Simulation summary

Task: estimate the DFT-PBEsol result for the tetragonal SrIrSi(100) surface (P4/nmm, tetragonal) (6.1 Å film).
Answer: surface energy 1.23 J/m2

Q: What does HSEsol give for the (010) surface of Ti3Ru (Immm) (8.9 Å film)?
A: The work function is 4.74 eV.